First-principles data

compound, symmetry, case, functional, remark, result
LaIr₂Ge₂(1 0 5) surface, "I4/mmm, No. 139", -, DFT-r2SCAN, -, surface energy 1.24 J m-2
LiGaMo4O8, F-43m, -, r2SCAN+U, -, bulk modulus B0 142 GPa
Cd₂GeSiP₄, "I4̄, No. 82", -, G0W0 with spin-orbit coupling, -, computed bandgap energy 2.15 eV
NaTaW₃O₁₂, "R3̄c, No. 167", -, DFT-HSE06, -, volume per atom 16.1 Å3/atom
NaSr₄GaAs₂Te₃(0 0 1) surface, "C2/c, No. 15", -, r2SCAN+rVV10, -, surface energy 0.48 J m-2
Ca₄Al₂Si₂O₁₁, "C2, No. 5", -, DFT-r2SCAN, -, shear elastic modulus 89 GPa; tensile modulus 223 GPa
Sc₄Mg₂₃, "F4̄3m, No. 216", -, DFT-r2SCAN, -, E_f 0.01 eV per atom
IrPd₄Cu₉Ga₂(0 4 1) surface, "Cmmm, No. 65", -, RPBE, -, C adsorption energy (RPBE) 2.71 eV
SnGe3, I-42d, -, DFT-HSE06, -, computed bandgap energy 0.22 eV
Zn7BeTeSe7, P3m1, -, DFT-r2SCAN, -, bulk modulus B0 63 GPa
(H₃O)Ti₂O₃(HF)F₃·2H₂O(0 0 1) surface, "P2₁, No. 4", -, r2SCAN+rVV10, from the mean of two faces 2.5 eV apart, ionization potential (semilocal DFT) 8.83 eV; χ (semilocal DFT) 6.38 eV
CuSi₂O₄(OH), "P1̄, No. 2", -, r2SCAN+U+rVV10, -, E_f -2.23 eV per atom
Pd₄Sn(0001) surface, "R3̄m, No. 166", -, DFT-r2SCAN, -, WF 4.76 eV
Co2Ni5Si, P4/mmm, -, DFT-r2SCAN, -, bulk modulus B0 227 GPa
CaZrTeO₆, "P312, No. 149", -, DFT-r2SCAN, -, bulk modulus B0 103 GPa
Mn₂W₃N₅, "P6̄m2, No. 187", neutral nitrogen vacancy, DFT-r2SCAN, -, M_tot(with vacancy) − M_tot(pristine) 0.01 μ_B